DFT results

According to HSEsol+SOC, W2TiMoSe8 (space group Pmm2) (+2.25% shear strain between [010] and [100]) has an electronic density of states near the Fermi level (within about 0.4 eV) of 0.199 states/eV per atom. According to DFT-PBEsol, AgNi4Sn (space group F-43m) has an electronic density of states near the Fermi level (within about 0.4 eV) of 1.102 states/eV per atom. At the rVV10 level, ZnN (space group F-43m) shows an electronic density of states near the Fermi level (within about 0.4 eV) of 0.767 states/eV per atom. At the HSE12s level, Ti2Ge (space group I4/mcm) shows an electronic density of states near the Fermi level (within about 0.4 eV) of 0.409 states/eV per atom and a highest Gamma-point phonon wavenumber of the calculated cell of 355.4 cm^-1.